Computed values

the formation of [V(C<sub>6</sub>H<sub>5</sub>O<sub>7</sub>)(H<sub>2</sub>O)<sub>3</sub>] and 3 H<sub>2</sub>O from aqueous [V(H<sub>2</sub>O)<sub>6</sub>]³⁺ and C<sub>6</sub>H<sub>5</sub>O<sub>7</sub>³⁻ (ligand, in any protonation state: citrate) was studied in ωB97M-V/SMD//B3LYP-D4 with no outer waters (remark: this method missed its lab check; the method's mean absolute error on like measurements is 9.3 log units), where its log K for binding at 25 °C equals 38.1 and its ΔG° of reaction at 25 °C equals -217.5 kJ/mol.

the displacement of one H<sub>2</sub>O from [Au(C<sub>3</sub>H<sub>4</sub>N<sub>2</sub>)(OH)] by C<sub>3</sub>H<sub>3</sub>N<sub>2</sub>⁻ to yield [Au(C<sub>3</sub>H<sub>3</sub>N<sub>2</sub>)<sub>2</sub>]⁻ in water (ligand, in any protonation state: pyrazole) was studied in ωB97M-V/SMD//B3LYP-D4 with 12 explicit outer waters (remark: this method missed its lab check; the method's mean absolute error on like measurements is 2.5 log units), where its log K for binding at 25 °C equals 11.8 and its ΔG° of reaction at 25 °C equals -67.2 kJ/mol.

the aqueous equilibrium [Ba(H2O)9]²⁺ + NH3 ⇌ [Ba(NH3)(H2O)8]²⁺ + H2O was studied in PBE0-D3(BJ)/SMD//B3LYP-D4 with 12 explicit outer waters (remark: the same calculation in ωB97M-V/SMD missed its lab check; the method's mean absolute error on like measurements is 3.3 log units), where its log K for binding at 25 °C equals 2.5.

Within r2SCAN-D4/SMD//B3LYP-D4 with no outer waters, the aqueous complexation of [Mn(H<sub>2</sub>O)<sub>6</sub>]³⁺ with the dianion C<sub>2</sub>H<sub>6</sub>O<sub>7</sub>P<sub>2</sub>²⁻ yielding [Mn(C<sub>2</sub>H<sub>6</sub>O<sub>7</sub>P<sub>2</sub>)(H<sub>2</sub>O)<sub>4</sub>]⁺ plus 2 H<sub>2</sub>O (ligand, in any protonation state: 1-hydroxyethane-1,1-diphosphonate) (remark: the same calculation in ωB97M-V/SMD missed its lab check; the method's mean absolute error on like measurements is 10.1 log units) is found to have a log K for binding at 25 °C of 30.7.

the aqueous equilibrium [Ga(C6H4O2)2(H2O)]⁻ + C6H4O2²⁻ ⇌ [Ga(C6H4O2)3]³⁻ + H2O (ligand, in any protonation state: catecholate) was studied in ωB97M-V/C-PCM//B3LYP-D4 with no outer waters (remark: the same calculation in ωB97M-V/SMD missed its lab check), where its log K for binding at 25 °C equals 24.2.

the reaction [Co(C<sub>6</sub>H<sub>5</sub>N<sub>3</sub>)(H<sub>2</sub>O)<sub>5</sub>]²⁺ + C<sub>6</sub>H<sub>5</sub>N<sub>3</sub> ⇌ [Co(C<sub>6</sub>H<sub>5</sub>N<sub>3</sub>)<sub>2</sub>(H<sub>2</sub>O)<sub>4</sub>]²⁺ + H<sub>2</sub>O in aqueous solution (ligand, in any protonation state: benzotriazole) was studied in PBE0-D3(BJ)/SMD//B3LYP-D4 with no outer waters (remark: the same calculation in ωB97M-V/SMD missed its lab check; the method's mean absolute error on like measurements is 10.0 log units), where its log K for binding at 25 °C equals 1.8.

the aqueous equilibrium [La(H2PO4)(H2O)8]²⁺ + H2PO4⁻ ⇌ [La(H2PO4)2(H2O)7]⁺ + H2O (ligand, in any protonation state: phosphate) was studied in r2SCAN-D4/SMD//B3LYP-D4 with no outer waters (remark: the same calculation in ωB97M-V/SMD missed its lab check; the method's mean absolute error on like measurements is 10.1 log units), where its log K for binding at 25 °C equals 6.3.

the aqueous equilibrium [Ga(H2O)6]³⁺ + C10H8N2 ⇌ [Ga(C10H8N2)(H2O)4]³⁺ + 2 H2O (ligand, in any protonation state: 2,2′-bipyridine) was studied in r2SCAN-D4/SMD//B3LYP-D4 with no outer waters (remark: the same calculation in ωB97M-V/SMD missed its lab check; the method's mean absolute error on like measurements is 10.1 log units), where its log K for binding at 25 °C equals 14.1.